First-principles data

Crystal & Symmetry & Functional & Average electron effective mass [m₀] \\
\hline
Al7InO12 & Pm & DFT-r2SCAN & 0.43 \\
Ba2TeCl2 & P-3m1 & DFT-r2SCAN & 0.63 \\
tetragonal CuK4CsO2Se & P4/mmm & LDA+U & 0.52 \\
tetragonal ZnGeN2 & I-42d & DFT-PBEsol & 0.17 \\
tetragonal NbScO4 & I41/a & DFT-PBEsol & 1.77 \\
rhombohedral SnIn2CdO6 & R-3 & SCAN & 0.20 \\
tetragonal ordered ZnS0.8Te0.2 & I-4m2 & DFT-r2SCAN & 0.18 \\
tetragonal ZnMgLi2Sb2 & P-4m2 & BEEF-vdW & 0.09 \\
tetragonal Mg2SiTe4 & I-42m & DFT (LDA) & 0.65 \\
rhombohedral ordered Sr0.25Ba0.75S & R-3m & mTASK & 0.47 \\
monoclinic Au2Mg2Cs2SeS3 & Cm & DFT-r2SCAN & 0.45 \\
orthorhombic ZnHgCd2Te4 & Pmm2 & DFT-PBEsol & 0.03 \\
Na2LiOCl & P4/mmm & DFT-PBEsol & 0.39 \\
tetragonal AlLiSe2 & P-4m2 & DFT-r2SCAN & 0.24 \\
triclinic Hf2TeSeS8 & P-1 & optB88-vdW & 0.21 \\
BaMgB2O5 & C2 & r2SCAN+D3(BJ) & 0.52 \\